We ran DFT (PBEsol) on a (001)-oriented surface of insizwaite (platinum dibismuthide) (6.7 Å thick) (remark: doubtful) and found that its mean density of states in a window of roughly ±0.2 eV centred on EF is 0.327 states/eV per atom. When the orthorhombic FeMoP(100) surface (space group Pnma, orthorhombic) (5.9 Å thick) is calculated with DFT (PBEsol) (remark: doubtful), the mean density of states in a window of roughly ±0.2 eV centred on EF is 1.465 states/eV per atom. When the orthorhombic PtCoSi₂(010) surface (space group Pmc2₁, orthorhombic) (17.7 Å thick) is calculated with DFT-LDA, the mean density of states in a window of roughly ±0.2 eV centred on EF is 0.303 states/eV per atom. We ran DFT (PBEsol) on orthorhombic GaIn₂ (space group Fmmm, orthorhombic) and found that its mean density of states in a window of roughly ±0.2 eV centred on EF is 0.386 states/eV per atom and its mean carrier speed at the Fermi energy is 12.18 10⁵ m/s. When the orthorhombic Sn₈CuAu(010) surface (space group C222, orthorhombic) (11.8 Å thick) is calculated with RPBE (remark: doubtful), the mean density of states in a window of roughly ±0.2 eV centred on EF is 0.547 states/eV per atom. When a (101̄0) slab of CuAl (~7 Å thick ({211} of the parent cubic lattice), outermost Cu replaced by Ru) is calculated with DFT (PBE), the mean density of states in a window of roughly ±0.2 eV centred on EF is 0.442 states/eV per atom. When Mn2HgS3 (space group Imm2) is calculated with DFT (PBE) (remark: doubtful), the mean density of states in a window of roughly ±0.2 eV centred on EF is 0.051 states/eV per atom and the spin polarisation near the Fermi level is -4.64 %. We ran DFT (PBE) on the tetragonal Al₃NiRu(110) surface (space group I4mm, tetragonal) (4.4 Å thick) and found that its mean density of states in a window of roughly ±0.2 eV centred on EF is 0.560 states/eV per atom.